Calculated properties

With vdW-DF2, we obtain for VAu5 [P2/m] a theoretical bandgap energy of 0.0 eV.
Calculations on Pt<sub>7</sub>Ni<sub>2</sub> [P-31m, trigonal] (at 5 GPa) with DFT (PBEsol) yield a total magnetic moment per atom of 0.3 μ_B/atom.
Calculations on YRhNiB<sub>2</sub>C [I-4m2, tetragonal] with DFT (LDA) yield a V/N of 11 Å3/atom.
Calculations on Ga4SiO8 [C2/m] (+4.5% biaxial strain in the (001) plane) with HISS yield a theoretical direct band gap of 5.034 eV.
With hybrid DFT (HSE06), we obtain for TiRh<sub>4</sub>Al<sub>3</sub> [I4/mmm, tetragonal] a DOS within ~0.2 eV of E<sub>F</sub> of 0.410 states/eV per atom.
With PBE0, we obtain for GaSbSSe<sub>3</sub> [P1, triclinic] a V/N of 30 Å3/atom.
Calculations on SrZnO<sub>2</sub> [Cmcm, orthorhombic] with DFT (PBEsol) yield an average ε<sub>∞</sub> of 4.301 and a long-wavelength refractive index n<sub>∞</sub> averaged over polarisation directions of 2.074.
Calculations on In<sub>3</sub>Al<sub>2</sub>P<sub>4</sub>Sb [Imm2, orthorhombic] with DFT (r2SCAN) yield a min. optical phonon freq. at Γ (imag. as negative) of 45.99 cm-1.
Calculations on NiSnSb [F-43m, cubic] with DFT (r2SCAN) yield a theoretical bandgap energy of 0.0 eV.
Calculations on trigonal LiTlTiF₆ [#149] with DFT (r2SCAN) yield an a of 5.214 angstrom, a unit-cell edge length c of 6.027 angstrom, a mass density of 4.367 g/cm^3 and a mean distance to the closest neighbouring atom of 1.993 angstrom.
With PET-OMAD-S (machine-learned potential), we obtain for Rh<sub>2</sub>Ge [P-62m, hexagonal] (remark: without LO-TO splitting) a maximum zone-center phonon frequency (no LO-TO splitting) of 293 cm-1.
With DFT (r2SCAN), we obtain for Ba<sub>2</sub>Ag [I4/mcm, tetragonal] (fixed Ca<sub>2</sub>Ag cell) (remark: without LO-TO splitting) a maximum zone-center phonon frequency (no LO-TO splitting) of 140 cm-1.